DFT results

r2SCAN ΔSCF on r2SCAN+rVV10 geometries predicts that a C atom (in C12H30HfN3; bonded to 2 H, N and C; one of 6 alike) of the adsorbed product of the step O-H* + Hf(NEt2)4 → O-Hf(NEt2)3* + HNEt2 on α-cristobalite SiO2(101) slab with single (Q3) silanols at a coverage of 4.9 nm⁻² (coverage 0.61 × 10¹⁴ cm⁻²) (remark: not checked against measurements; the product may have lower forms) has a core-level C 1s binding-energy shift (relative to C bonded to 2 H, N and C in gaseous Hf(NEt2)4, a mean over 8 such atoms) of -0.15 eV, an initial-state part of the C 1s shift (relative to C bonded to 2 H, N and C in gaseous Hf(NEt2)4, a mean over 8 such atoms) of 0.41 eV and a final-state (screening) part of the C 1s shift (relative to C bonded to 2 H, N and C in gaseous Hf(NEt2)4, a mean over 8 such atoms) of -0.56 eV. r2SCAN predicts that an O atom (bonded to 1 In and 2 Ga; 3.05 Å from the defect) at interstitial H (charge -1; as H on metal; nearest metals In at 1.8 Å, In at 3.0 Å, Ga at 3.1 Å, Ga at 3.2 Å and Ga at 3.2 Å) in non-crystalline In–Ga–Zn oxide with [In]:[Ga]:[Zn] = 1:4:1 (remark: such values missed their lab check; a learned potential made the glass; usually not the lowest form at this charge; includes a lasting rearrangement of the glass) has a C_Q(¹⁷O) of 3.93 MHz and an EFG asymmetry parameter η of 0.53.